PBE+D3(BJ) predicts that monoclinic MgCdZn2Te4 in Cm, no. 8 (+0.75% equibiaxial strain in (001)) has an average volume per atom of 30.9 Å³ per atom.
GFN1-xTB (tight binding) gives CoNi3Si8 in Pmmm (-2% biaxial strain in the (001) plane) an average volume per atom of 14.3 Å³ per atom.
DFT-PBEsol gives Ta2MoCo9 in R-3m (-0.8% uniaxial strain along [0001]) a density of states within about 0.4 eV of the Fermi energy of 0.972 states/eV per atom, a strain-induced change in total energy of 1.068 meV/atom and a stress along the uniaxial loading direction (positive for tension) of -3.658 GPa.
DFT-PBEsol predicts that tetragonal In2AsSb in P-4m2, no. 115 has a ΔHf of 0.02 eV per atom.
SevenNet-0 (machine-learned potential) gives monoclinic Mn3Fe4Ni in C2/m, no. 12 (remark: doubtful: it relaxed to a cell whose proportions differ from the given one's by over 8%) an average volume per atom of 11.3 Å³ per atom.
DFT-PBE predicts that rhombohedral NdFe12B6 in R-3m, no. 166 has a unit-cell parameter a of 9.588 Å and a unit cell dimension c of 7.455 Å. In experiments on it, a = 9.605, c = 7.541 Å (SrNi12B6 type, metastable).
DFT-PBEsol gives HgMgSe2 in P3m1 (P3m1 order with 38% unlike pairs) a ΔHf of -0.70 eV per atom.
HSE06@PBE gives orthorhombic Ga2PAs in Pmn2_1, no. 31 (uniaxially strained by +2.4% along [010]) a calculated lowest direct bandgap of 1.791 eV. In experiments on GaP0.5As0.5 (alloy, F-43m), the smallest direct gap is 2.04 eV (polycrystal, 1e+17 carriers per cm³, 300 K, electroreflectance).
DFT-PBEsol predicts that rhombohedral MnTi2HfO6 in R3, no. 146 (remark: doubtful) has an average volume per atom of 11.0 Å³ per atom.
DFT-PBE predicts that orthorhombic TaVS5 in Pmm2, no. 25 (at 3 GPa) (remark: doubtful) has a density of states within about 0.4 eV of the Fermi energy of 0.580 states/eV per atom, a spin polarisation near the Fermi level of 35.35 % and a maximum atom-resolved spin moment of 1.216 Bohr magnetons.
PET-OMAD-S (machine-learned potential) predicts that tetragonal Na4CdTl3 in P-4m2, no. 115 (-3% equibiaxial strain in (100)) has an average volume per atom of 24.0 Å³ per atom.
PET-MAD-S 1.6 (machine-learned potential) predicts that tetragonal BaCaTa2O6 in P4/mmm, no. 123 (at 3 GPa) has an average volume per atom of 12.9 Å³ per atom.